r2SCAN meta-GGA gives ordered Sn0.25Si0.75 in P3m1, #156 a lattice constant a of 4.025 Å, a lattice constant c of 6.688 Å, a density of 3.592 g/cm³, a mean distance to the nearest neighbour of 2.422 Å, a shortest distance from Si to its first shell of neighbours of 2.362 Å and a longest distance from Si to its first shell of neighbours of 2.607 Å.

r2SCAN meta-GGA gives Ba2Nb2O7 in C2/m a volume of 20.4 Å³/atom.

HSE06 hybrid DFT gives Cs2Ac2SeS3 in Pm (+1.6% uniaxial strain along [100]) a calculated band gap of 3.39 eV.

rMS-RPBEl gives MgCdZn2S4 in I-42m (-1.5% uniaxial strain along [110]) an energy relative to the unstrained cell of 1.278 meV/atom and a uniaxial stress, positive in tension of -1.160 GPa.

HSE06 hybrid DFT predicts that B2NP in P-4m2 (+1% biaxial strain in the (001) plane) has a calculated smallest direct gap of 1.468 eV.

SCAN+rVV10 gives Pd3Au in I4/mmm, #139 (-0.75% biaxial strain in the (100) plane) a density of states within about 0.2 eV of the Fermi level of 1.462 states/eV per atom, a mean Fermi velocity of 2.543 10⁵ m/s, an energy relative to the unstrained cell of 0.445 meV/atom and a mean in-plane stress, positive in tension of -0.771 GPa.

HSE06 hybrid DFT gives ZrPtGe in F-43m, #216 (at 6 GPa) a calculated smallest direct gap of 2.541 eV.

PET-OMat-S (machine-learned potential) gives Sn2Si2Ge in R3m (-1.6% uniaxial strain along [0001]) an energy relative to the unstrained cell of 2.214 meV/atom and a uniaxial stress, positive in tension of -1.652 GPa.